Calculated properties

Task: estimate the GGA-PBEsol result for V2MoFe [Fm-3m].
Answer: lowest Γ-point phonon frequency excluding acoustic modes (imaginary reported as negative) 228.2 cm⁻¹

Task: estimate the MACE-MPA-0 (machine-learned potential) result for tetragonal Ru2Ga3 [I4/mmm] (uniaxial strain ∥ [100]: -0.75%).
Answer: lowest Γ-point phonon frequency excluding acoustic modes (imaginary reported as negative) 96.01 cm⁻¹

Q: What does r²SCAN give for CrB-type ScGa?
A: The lowest Γ-point phonon frequency excluding acoustic modes (imaginary reported as negative) is 109.4 cm⁻¹, the electron-phonon mass enhancement parameter λ is 0.364 and the electron mean free path λ (300 K) is 4.436 nm.

Task: estimate the PET-OMat-S (machine-learned potential) result for monoclinic MgCdSn2SbAs3 [Cm].
Answer: lowest Γ-point phonon frequency excluding acoustic modes (imaginary reported as negative) 46.03 cm⁻¹

Task: estimate the GGA-PBEsol result for monoclinic Co2PtNi2 [C2/m].
Answer: lowest Γ-point phonon frequency excluding acoustic modes (imaginary reported as negative) 158.8 cm⁻¹

Task: estimate the SevenNet-l3i5 (machine-learned potential) result for tetragonal CsCuC2 [P4/mmm].
Answer: lowest Γ-point phonon frequency excluding acoustic modes (imaginary reported as negative) 64.82 cm⁻¹

Q: What does r²SCAN give for trigonal In2Ga2As3Sb [P3m1] (biaxially strained by -0.5% in the (0001) plane)?
A: The lowest Γ-point phonon frequency excluding acoustic modes (imaginary reported as negative) is 30.39 cm⁻¹.

Task: estimate the LDA result for CsPbIrH6 [P3m1] (on the lattice of RbPbIrH6).
Answer: lowest Γ-point phonon frequency excluding acoustic modes (imaginary reported as negative) 25.16 cm⁻¹, orientationally averaged electronic relative permittivity εr,∞ 6.182, mean long-wavelength refractive index 2.486 and birefringence Δn (ne − no) -0.470

Task: estimate the r²SCAN result for orthorhombic Pd6CuAu2Zn3 [Cmmm] (external pressure of 5 GPa).
Answer: lowest Γ-point phonon frequency excluding acoustic modes (imaginary reported as negative) 76.15 cm⁻¹

Q: What does r²SCAN give for tetragonal CsRbTe [P4/nmm] (+3% biaxial strain parallel to (001), zero out-of-plane strain)?
A: The lowest Γ-point phonon frequency excluding acoustic modes (imaginary reported as negative) is 35.30 cm⁻¹, the orientationally averaged electronic relative permittivity εr,∞ is 3.206, the mean long-wavelength refractive index is 1.791 and the birefringence Δn (ne − no) is -0.003.

Task: estimate the GGA-PBEsol result for rhombohedral Sc2GeC [R3m].
Answer: lowest Γ-point phonon frequency excluding acoustic modes (imaginary reported as negative) 103.1 cm⁻¹

Task: estimate the HSE result for tetragonal Sc4HfRu [P4/mmm].
Answer: lowest Γ-point phonon frequency excluding acoustic modes (imaginary reported as negative) 67.80 cm⁻¹

Q: What does GGA-PBEsol give for tetragonal Ta2Cu [I4/mmm]?
A: The lowest Γ-point phonon frequency excluding acoustic modes (imaginary reported as negative) is 96.45 cm⁻¹.

Q: What does r2SCAN+rVV10 give for triclinic GeC2N2S2 [P-1] (with the lattice vectors of SnC2N2S2)?
A: The lowest Γ-point phonon frequency excluding acoustic modes (imaginary reported as negative) is 34.70 cm⁻¹.

Q: What does GGA-PBEsol give for orthorhombic In2GaSbAs2 [Imm2]?
A: The lowest Γ-point phonon frequency excluding acoustic modes (imaginary reported as negative) is 50.99 cm⁻¹, the Tr(κL)/3 at 300 K is 13.45 W/m·K and the average lattice thermal conductivity of the isotopically pure crystal at 300 K is 13.52 W/m·K.

Q: What does HSE give for PbTe3 [P4/mmm] (on the lattice of SnTe3)?
A: The lowest Γ-point phonon frequency excluding acoustic modes (imaginary reported as negative) is 33.33 cm⁻¹.